Simulation summary

According to PBEsol, cubic IrNaCs₂O₆ in Fm3̄m has a D_calc of 6.016 g/cm³, an average nearest-neighbour interatomic distance of 2.157 Å, a unit-cell edge length a of 8.604 Å and a mean bond length between the Na site and its 6 nearest neighbours of 2.443 Å.
At the r2SCAN level, Ta4Mn in I4/m shows a D_calc of 15.57 g/cm³, an average nearest-neighbour interatomic distance of 2.685 Å, a unit-cell edge length a of 7.281 Å, a length of lattice vector c of 3.133 Å and a mean bond length between the Mn site and its 8 nearest neighbours of 2.685 Å.